Simulation summary

With PBEsol, we obtain for rhombohedral IrCo3Cu4Te8 (R-3m, #166) (remark: without LO-TO splitting) a highest phonon wavenumber at q = 0 (without LO–TO splitting) of 271 cm-1. Calculations on monoclinic Al4Ga2N3As3 (Cm, #8) with PBEsol yield a mean density of states in a window of roughly ±0.4 eV centred on EF of 0.122 states/eV per atom. Calculations on triclinic PdLaO4 (P-1, #2) with optB88-vdW (remark: doubtful: it includes the strain energy of another functional's geometry) yield an enthalpy of formation of -1.80 eV/atom. Calculations on MgCdTe2 (P-3m1) with HSE06 (remark: doubtful) yield a computed band gap Eg of 0.27 eV. Calculations on triclinic ordered AlSeBr0.25Cl0.25I0.5 (P1, #1) with r2SCAN+D3(BJ) (remark: doubtful) yield an electron effective mass m* of 0.43 m₀. With r2SCAN+D3(BJ), we obtain for Na2BePbP2 (P3m1) (-2% biaxial strain in the (0001) plane) a strain energy per atom of 8.021 meV per atom and a mean in-plane stress σ∥ (positive = tensile) of -3.105 GPa. Calculations on tetragonal NbZr2Ge2 (P4/mbm, #127) with HSE06 (remark: doubtful: it includes the strain energy of another functional's geometry) yield an enthalpy of formation of -0.88 eV/atom. Calculations on triclinic C4H4GaI3N2 (P-1, #2) (+1.6% (001) biaxial strain) with MVS yield a computed smallest direct gap of 2.767 eV. With r2SCAN, we obtain for tetragonal PtRh6Co (P4/mmm, #123) an atomic volume of 13.7 Å³/atom. With PBEsol, we obtain for monoclinic SbIn3Se6 (P21/m, #11) (keeping the SbIn3S6 lattice) an orientationally averaged effective hole mass (harmonic average) of 1.025 m₀. With r2SCAN, we obtain for trigonal Ga2In2N3As (P3m1, #156) (uniaxial strain ε = +1.6% along [0001]) an a of 3.553 angstrom, a unit-cell parameter c of 11.89 angstrom, a ρ_calc of 6.211 g cm⁻³, a mean distance to the closest neighbouring atom of 2.075 angstrom, a shortest N–neighbor distance in the first coordination shell of 1.942 angstrom and a distance from nitrogen to the furthest atom in its first coordination sphere of 2.196 angstrom. With r2SCAN, we obtain for tetragonal Ca4Zn2N2BiSb (P4/mmm, #123) (applied [001]–[110] shear of +1.5%) a mean density of states in a window of roughly ±0.2 eV centred on EF of 0.093 states/eV per atom, a strain energy per atom of 0.868 meV per atom and a shear stress τ of 0.900 GPa.